formula & symmetry & system & functional & result \\
\hline
ordered Zn0.25Hg0.75S0.5Se0.5 & C2 & - & Stillinger-Weber (force field) & volume 25.2 Å³ per atom \\
Rb2NaCuF6 & Fm-3m & - & PBEsol+U & net moment 0.20 μB per atom \\
Zr2CSi & Pmn21 & (100) surface, 8.0 Å film & DFT (r2SCAN) & density of states within about 0.2 eV of the Fermi level 0.347 states/eV per atom \\
GdZnSn2 & P4/nmm & - & hybrid DFT (HSE06) & density of states within about 0.2 eV of the Fermi level 0.330 states/eV per atom; spin polarisation near the Fermi level -9.16 %; largest spin moment on one atom 7.140 μB \\